Calculated properties

* (100) anti-Th3P4-type Y₄Sb₃ surface: r2SCAN surface energy per unit area 0.9 J/m²
* (010) Cu₉Al₂₇As₁₈Se₁₇S surface (space group Pmm2, orthorhombic): r2SCAN (remark: may be polar) surface energy per unit area 0.7 J/m²
* (011) Sc₂BiTe surface (space group Pbcm, orthorhombic): r2SCAN surface energy per unit area 0.8 J/m²
* (111) La₃TiO surface (space group Pm3̄m, cubic): PBEsol surface energy per unit area 1.1 J/m²
* (211) Pd₃S₄ surface (space group Fd3̄m, cubic): RPBE surface energy per unit area 0.4 J/m²
* (110) MgV₄₇N₂₄ surface (space group Cm, monoclinic): PBEsol surface energy per unit area 3.1 J/m²
* Sr4HfO6 (space group R-3c), (12-32) surface: r2SCAN surface energy per unit area 1.0 J/m²
* (0001) Zr₅CuSn₃ surface (space group P6₃/mcm, hexagonal): r2SCAN surface energy per unit area 1.6 J/m²
* (103) Pt₅Be₃ surface (space group P4/mmm, tetragonal): r2SCAN surface energy per unit area 2.0 J/m²
* (101̄1) ZrNb₂Fe₉ surface (space group R3̄m, rhombohedral): r2SCAN surface energy per unit area 2.6 J/m²
* (111) SmGaSb₂ surface (space group C222₁, orthorhombic): r²SCAN+rVV10 surface energy per unit area 0.9 J/m²
* Y15CoO16(O2)8 (space group Cm), (130) surface: r2SCAN surface energy per unit area 1.0 J/m²
* (100) Y₄CI₅ surface (space group C2/m, monoclinic): r²SCAN+rVV10 surface energy per unit area 0.2 J/m²
* (411) NiIr₈ surface (space group I4/mmm, tetragonal), nonmagnetic calculation: r2SCAN surface energy per unit area 2.8 J/m²
* chalcopyrite CuInS2 (space group I-42d), (111) surface: r2SCAN (remark: may be polar) surface energy per unit area 0.6 J/m²
* (023) Sc₄TeS₂ surface (space group Cmcm, orthorhombic): r²SCAN+rVV10 surface energy per unit area 1.1 J/m²
* (311) LiIn surface (space group Fd3̄m, cubic): r2SCAN surface energy per unit area 0.7 J/m²
* (112̄4) LaSeF surface (space group P6₃/mmc, hexagonal): r2SCAN surface energy per unit area 0.7 J/m²
* (110) CuHg₂InS₄ surface (space group I4̄, tetragonal): r²SCAN+rVV10 surface energy per unit area 0.6 J/m²
* HfAu2 (space group I4/mmm), (001) surface: PBEsol surface energy per unit area 1.8 J/m²
* (102) In₄As₃S surface (space group I4̄2m, tetragonal): r²SCAN+rVV10 surface energy per unit area 0.5 J/m²
* Pd2BiTe (space group P-6m2), (10-11) surface: r2SCAN surface energy per unit area 0.7 J/m²
* Pr2NiGa12 (space group P4/nbm), (201) surface, no spin: r2SCAN surface energy per unit area 1.0 J/m²
* (21̄1̄2) Cd₂CoBr₆ surface (space group P3̄1m, trigonal): r²SCAN+rVV10 surface energy per unit area 0.2 J/m²
* Sc2NiGe (space group P21/m), (012) surface, no spin: r2SCAN surface energy per unit area 1.3 J/m²
* (104) La₃CoSn₇ surface (space group Amm2, orthorhombic), nonmagnetic calculation: r²SCAN+rVV10 surface energy per unit area 1.0 J/m²
* Cd3GaO4 (space group Pmn21), (001) surface: r2SCAN surface energy per unit area 0.7 J/m²
* (001) GeNb₂Te₄ surface (space group P2₁/c, monoclinic): r²SCAN+D4 surface energy per unit area 0.1 J/m²
* (100) HfSnS₃ surface (space group Pnma, orthorhombic): r²SCAN+rVV10 surface energy per unit area 0.3 J/m²
* (110) Pb₇Sn₈NbTe₁₆ surface (space group Cm, monoclinic): r2SCAN surface energy per unit area 0.3 J/m²
* (112) Cu₂SnTe₂Se surface (space group Imm2, orthorhombic): r²SCAN+rVV10 surface energy per unit area 0.5 J/m²
* (101̄1) Ta₂GeC surface (space group P6₃/mmc, hexagonal): r2SCAN surface energy per unit area 2.2 J/m²